Compound, Theory, Remark, Result
the reaction CH4* → CH3* + H* on Si-terminated TiSi(210) (axes b < c < a), harmonic transition-state theory on optB88-vdW//rev-vdW-DF2, the same calculation in rev-vdW-DF2 missed its lab check on barriers, "log10 of the forward rate constant in s⁻¹ (200 °C) 1.0; log10 of the forward rate constant in s⁻¹ (300 °C) 2.9; log10 of the forward rate constant in s⁻¹ (400 °C) 4.3; log10 of the backward rate constant in s⁻¹ (300 °C, per site at unit coverages) 8.0; log10 of the reaction probability per collision from the gas (300 °C) -9.1"
elementary step SiHN(CH₃)₂* + * → N(CH₃)₂* + SiH* on Si-terminated NiSi₂(111), harmonic transition-state theory on r2SCAN+rVV10//rev-vdW-DF2, the same calculation in rev-vdW-DF2 missed its lab check on barriers, "log10 of the forward rate constant in s⁻¹ (200 °C) 7.9; log10 of the forward rate constant in s⁻¹ (300 °C) 8.9; log10 of the forward rate constant in s⁻¹ (400 °C) 9.6; log10 of the backward rate constant in s⁻¹ (300 °C, per site at unit coverages) 8.0"
the reaction CNC(CH3)NC* → CH3CNC* + CN* on Ru(10-15), harmonic transition-state theory on r2SCAN+rVV10//rev-vdW-DF2, the same calculation in rev-vdW-DF2 missed its lab check on barriers, "log10 of the forward rate constant in s⁻¹ (200 °C) 6.7; log10 of the forward rate constant in s⁻¹ (300 °C) 7.9; log10 of the forward rate constant in s⁻¹ (400 °C) 8.7; log10 of the backward rate constant in s⁻¹ (300 °C, per site at unit coverages) 0.6"
"*SiCl₄ → *SiCl₃ + *Cl on t-MoSi₂(112) (tetragonal phase, Si-terminated)", harmonic transition-state theory on optB88-vdW//rev-vdW-DF2, the same calculation in rev-vdW-DF2 missed its lab check on barriers, "log10 of the forward rate constant in s⁻¹ (200 °C) 3.4; log10 of the forward rate constant in s⁻¹ (300 °C) 5.0; log10 of the forward rate constant in s⁻¹ (400 °C) 6.1; log10 of the backward rate constant in s⁻¹ (300 °C, per site at unit coverages) -7.9; log10 of the reaction probability per collision from the gas (300 °C) -6.6"
CH₃OH* + Cl* → CH₃O* + HCl* on Mo(111), harmonic transition-state theory on optB88-vdW//rev-vdW-DF2, the same calculation in rev-vdW-DF2 missed its lab check on barriers; freeing the products takes more than this barrier; a lower minimum lies just before the saddle; no saddle was found on the path; a reactant or product has no intact minimum, "log10 of the forward rate constant in s⁻¹ (200 °C, per site at unit coverages) 1.5; log10 of the forward rate constant in s⁻¹ (300 °C, per site at unit coverages) 3.8; log10 of the forward rate constant in s⁻¹ (400 °C, per site at unit coverages) 5.5"
dissociation of adsorbed N(CH₃)₃ into CH₃N(CH₂)CH₃* and H* on Al-terminated RuAl(100), harmonic transition-state theory on rev-vdW-DF2, this method missed its lab check on barriers, "log10 of the forward rate constant in s⁻¹ (200 °C) -0.6; log10 of the forward rate constant in s⁻¹ (300 °C) 1.7; log10 of the forward rate constant in s⁻¹ (400 °C) 3.3; log10 of the backward rate constant in s⁻¹ (300 °C, per site at unit coverages) 0.3; log10 of the reaction probability per collision from the gas (300 °C) -7.1"
elementary step CH₂C(O)CHC(CH₂)O* → CH₂CCHC(CH₂)O* + O* on the Si-terminated (011) surface of PtSi (axes b < a < c), harmonic transition-state theory on optB88-vdW//rev-vdW-DF2, "the same calculation in rev-vdW-DF2 missed its lab check on barriers; the barrier may be too low, as DFT didn't follow the whole path", log10 of the forward rate constant in s⁻¹ (200 °C) -0.4; log10 of the forward rate constant in s⁻¹ (300 °C) 2.3; log10 of the forward rate constant in s⁻¹ (400 °C) 4.2
reaction Co(cyclo[C(CHCH3)CHCHCHCH])(EtCp)* → Co(EtCp)* + cyclo[C(CHCH3)CHCHCHCH]* on Al/Co-terminated CoAl(110), harmonic transition-state theory on optB88-vdW//rev-vdW-DF2, "the same calculation in rev-vdW-DF2 missed its lab check on barriers; no saddle, as the path falls straight to the products", "log10 of the forward rate constant in s⁻¹ (200 °C) 13.0; log10 of the forward rate constant in s⁻¹ (300 °C) 13.1; log10 of the forward rate constant in s⁻¹ (400 °C) 13.1; log10 of the backward rate constant in s⁻¹ (300 °C, per site at unit coverages) 1.4"